DFT results

According to PET-OMat-S+D3(BJ) (machine-learned potential), Sn2Cd2Se3Te [C2/m] (at 0.5 GPa) has an atomic volume of 25.5 Å³ per atom.